First-principles data

At the r2SCAN level, the (011) facet of orthorhombic SrCaMgP₂ (strontium calcium magnesium phosphide) (Cmc2₁, No. 36) shows a surface energy σ of 0.88 J m⁻².